Calculated properties

Within TASK, Cd$_{5}$ZnSe$_{5}$Te [Pmm2] is found to have a calculated max. energy gap near E$_{F}$ of 1.759 eV and a calculated energy gap between occupied and unoccupied states of 1.759 eV.
A neutral Se-site vacancy (VSe) (site 4 of 7) in ordered Cd$_{0.75}$Zn$_{0.25}$S$_{0.125}$Se$_{0.875}$ [P3m1] (48-atom host supercell) was studied in HSE06 hybrid DFT, where its calculated max. energy gap near E$_{F}$ equals 1.768 eV and its calculated energy gap between occupied and unoccupied states equals 1.768 eV.
Within N12-SX, a neutral native Te interstitial (Te$_{i}$) in ordered HfSe$_{1.25}$Te$_{0.75}$ [Pm] (24-atom host supercell) is found to have a calculated max. energy gap near E$_{F}$ of 0.585 eV and a calculated energy gap between occupied and unoccupied states of 0.585 eV.
The neutral H interstitial (H$_{i}$) in KCdSbCl$_{6}$ [P312] (27-atom host supercell) was studied in HSE06 hybrid DFT, where its calculated max. energy gap near E$_{F}$ equals 2.038 eV, its calculated energy gap between occupied and unoccupied states equals 2.038 eV, its total magnetic moment per cell equals 1 μB and its largest single-site spin moment (m$_{max}$) equals 0.432 μB.
Within r2SCAN0, Ba$_{3}$PtAs$_{4}$ [Immm] (remark: doubtful) is found to have a calculated max. energy gap near E$_{F}$ of 0.976 eV and a calculated energy gap between occupied and unoccupied states of 0.976 eV.
A neutral native Ca interstitial (Ca$_{i}$) in CaBi$_{2}$ZrO$_{6}$ [R3] (30-atom host supercell) was studied in HSE06 hybrid DFT, where its calculated max. energy gap near E$_{F}$ equals 2.090 eV and its calculated energy gap between occupied and unoccupied states equals 2.090 eV.
A neutral P-on-As antisite defect (PAs) (site 2 of 3) in ordered Ga$_{0.2}$Al$_{0.8}$P$_{0.4}$As$_{0.6}$ [R3m] (70-atom host supercell) was studied in DD-RSH-CAM, where its calculated max. energy gap near E$_{F}$ equals 2.286 eV and its calculated energy gap between occupied and unoccupied states equals 2.286 eV.
A neutral In-on-Ga antisite defect (InGa) (site 1 of 3) in ordered In$_{0.4}$Ga$_{0.6}$P$_{0.8}$As$_{0.2}$ [Cm] (30-atom host supercell) was studied in DFT (PBEsol), where its calculated max. energy gap near E$_{F}$ equals 0.308 eV and its calculated energy gap between occupied and unoccupied states equals 0.308 eV.
P substituting for Se in Hg3Se2Cl2 [I213] (1 in 8) was studied in HSE06 hybrid DFT (remark: doubtful), where its calculated max. energy gap near E$_{F}$ equals 1.430 eV. Measurements on undoped Hg3Se2Cl2 (I213) find a band gap of 3.2 eV.
Within r2SCAN+D3(BJ), Lu substituting for La (6-fold site) in La3AgO6 [P2/m] (1 in 12) is found to have a calculated max. energy gap near E$_{F}$ of 2.045 eV and a calculated energy gap between occupied and unoccupied states of 1.405 eV.
Bi$_{2}$Ge$_{2}$O$_{7}$ [C2/m] was studied in r2SCAN+D3(BJ)-ATM+SOC, where its calculated max. energy gap near E$_{F}$ equals 2.127 eV and its calculated energy gap between occupied and unoccupied states equals 2.127 eV.
The neutral O interstitial (O$_{i}$) in Cs$_{2}$InCrBr$_{6}$ [Fm$\bar{3}$m] (30-atom host supercell) was studied in r2SCAN+rVV10 (remark: not the ground state), where its calculated max. energy gap near E$_{F}$ equals 0.804 eV and its calculated energy gap between occupied and unoccupied states equals 0.804 eV.